Within r2SCAN-D4//ωB97X-D3(BJ), the gas-phase dissociation Me2SO2 → CH3SO2CH2 + H (parent molecule: dimethyl sulfone) (remark: not checked against measurements) is found to have a bond dissociation energy at 0 K of 4.21 eV.
the gas-phase dissociation HfCpF → HfF + Cp was studied in PBE0-D3(BJ)//ωB97X-D3(BJ) (remark: not checked against measurements), where its bond dissociation energy at 0 K equals 4.34 eV.